DFT results

Crystal  Symmetry  System  measured  Theory  Result
ZnWO₄  F4̄3m  -  -  DFT-HSE06  net moment 0.00 μB/atom
Ni₆PtSn  Fm3̄m  -  -  DFT-r2SCAN  net moment 0.46 μB/atom
Ba6Sb2O  I4/mcm  -  -  DFT-r2SCAN  largest atomic moment 0.41 μB; magnetisation 0.06 T; size of the spin polarisation at Fermi level 77 %
MnP-type NiSi  -  elements: metals  -  DFT-r2SCAN  energy of the cheapest swap of two unlike atoms 2.69 eV
ZnB₂O₄  Pc  -  -  r²SCAN+rVV10  net moment 0.00 μB/atom
LiCuAl₂S₄  P2₁  -  -  DFT-r2SCAN  energy of formation -1.22 eV/atom
AgTiP2S6  C2  -  -  r²SCAN+rVV10  bulk modulus 30 GPa
Ca₂Sn  P6̄2m  -  Ca2Sn (Pnma): band gap = 0.9 eV (298 K)  DFT-HSE06  computed least direct gap 0.45 eV; computed band gap with spin-orbit coupling 0.29 eV